Simulation summary

r2SCAN gives Pb at the In position in WZ indium monophosphide (1 in 18) (remark: doubtful) a net spin moment of the cell of 0.500 μB and a largest spin moment on one atom of 0.058 μB.
PBEsol predicts that F at the O position (next to 2 Ta) in monoclinic yttrium orthotantalate (P21) (12.5% F) has a net spin moment of the cell of 1 μB.
PBE+rVV10L gives a neutral H interstitial in Cu2GaAlO4 (C2/m) (under +2.4% of biaxial strain in the (10-10) plane, 32-atom cell) (remark: doubtful) a net spin moment of the cell of 0.127 μB and a largest spin moment on one atom of 0.029 μB.
PBEsol predicts that a neutral vacancy on the S sublattice in hexagonal ScTlS2 (P63/mmc) (under +1% of biaxial strain in the (0001) plane, 32-atom cell) (remark: doubtful) has a net spin moment of the cell of 0.227 μB and a largest spin moment on one atom of 0.022 μB.